DFT results

At the ωB97X-D3(BJ) level, the transition state of the gas-phase protolysis GeH4 + CH3CH(CH3)OH → GeH3OCH(CH3)2 + H2 (singlet path) shows a hydrogen–hydrogen separation in the developing bond of 1.12 Å and a Mayer bond order of the forming H-H bond of 0.43.